DFT results

| Crystal | Space group | Method | Result |
|---|---|---|---|
| La3Sc5O12 | Ia-3d | r²SCAN+SOC | SOC-induced valence-band spin splitting 0.00 meV; valence-band spin-splitting constant 0.00 eV Å; conduction-band spin splitting Δc 0.00 meV; spin-splitting coefficient αCB 0.00 eV Å |
| Zn2AuInS4 | I-42m, No. 121 | r²SCAN+SOC | SOC-induced valence-band spin splitting 0.00 meV; valence-band spin-splitting constant 0.16 eV Å; conduction-band spin splitting Δc 0.00 meV; spin-splitting coefficient αCB 0.06 eV Å |
| BiSc2SbO8 | Cmmm, No. 65 | r²SCAN+SOC | SOC-induced valence-band spin splitting 0.00 meV; valence-band spin-splitting constant 0.00 eV Å; conduction-band spin splitting Δc 0.00 meV; spin-splitting coefficient αCB 0.00 eV Å |
| NaScCl4 | Pbcn | r²SCAN+SOC | SOC-induced valence-band spin splitting 0.00 meV; valence-band spin-splitting constant 0.00 eV Å; conduction-band spin splitting Δc 0.00 meV; spin-splitting coefficient αCB 0.00 eV Å |
| C6H12O4·H2O | C2, No. 5 | r²SCAN+SOC | SOC-induced valence-band spin splitting 0.00 meV; conduction-band spin splitting Δc 0.00 meV |
| KLiPbO2 | C2/m, No. 12 | r²SCAN+SOC | SOC-induced valence-band spin splitting 0.00 meV; valence-band spin-splitting constant 0.00 eV Å; conduction-band spin splitting Δc 0.00 meV; spin-splitting coefficient αCB 0.00 eV Å |
| RbGeSbBr6 | P312, No. 149 | r²SCAN+SOC | SOC-induced valence-band spin splitting 39 meV; conduction-band spin splitting Δc 10 meV; spin-splitting coefficient αCB 0.24 eV Å |
| CsRbSn2Bi2 | P3m1, No. 156 | r²SCAN+SOC | SOC-induced valence-band spin splitting 160 meV; conduction-band spin splitting Δc 15 meV; spin-splitting coefficient αCB 0.18 eV Å |
| Cs2PtICl3 | Amm2, No. 38 | r²SCAN+SOC | SOC-induced valence-band spin splitting 9 meV; valence-band spin-splitting constant 0.10 eV Å; conduction-band spin splitting Δc 0.00 meV |
| Cs3Rb(SeO3)2 | P-3m1, No. 164 | r²SCAN+SOC | SOC-induced valence-band spin splitting 0.00 meV; valence-band spin-splitting constant 0.00 eV Å; conduction-band spin splitting Δc 0.00 meV; spin-splitting coefficient αCB 0.00 eV Å |
| ScCl5 | P2/m, No. 10 | r²SCAN+SOC | SOC-induced valence-band spin splitting 0.00 meV; valence-band spin-splitting constant 0.00 eV Å; conduction-band spin splitting Δc 0.00 meV; spin-splitting coefficient αCB 0.00 eV Å |
| C9H10O2 | P21, No. 4 | r²SCAN+SOC | SOC-induced valence-band spin splitting 0.00 meV; conduction-band spin splitting Δc 0.00 meV |